Computed values

MACE-MPA-0 (machine-learned potential) predicts that the scandium indium gallium nitride Sc₃In₂GaN₆ (No. 12) has an atomic volume of 11.8 Å3/atom.